PBEsol gives orthorhombic CaGe3La (Cmcm) a volume of 24 Å³/atom.

r2SCAN predicts that rhombohedral Ga3Ir3Ni2 (R-3m) has a volume of 13 Å³/atom.

r2SCAN+rVV10 gives monoclinic As3CdGa3Se2Zn (C2) a volume of 24 Å³/atom.

HSE06 gives BaLaMgFeO5 (P4mm) a volume of 14 Å³/atom.

r2SCAN predicts that orthorhombic Al2BaCu3 (Cmmm) has a volume of 18 Å³/atom.

r2SCAN predicts that tetragonal In13Sr19 (P4/m) has a volume of 39 Å³/atom.

r2SCAN predicts that NH4CuAl2(NH3)F8 (P1) has a volume of 9 Å³/atom.

r2SCAN+rVV10 predicts that tetragonal AsCs2In2 (I4/mmm) has a volume of 38 Å³/atom.

r2SCAN predicts that CaAgReO5 (P4/nmm) has a volume of 16 Å³/atom.

r2SCAN predicts that rhombohedral GeSi (R-3m) has a volume of 21 Å³/atom.

r2SCANh gives Bi3GaTa11NbO36 (P1) a volume of 12 Å³/atom.

r2SCAN predicts that Ba24Zr3RuO31S (Pmm2) has a volume of 21 Å³/atom.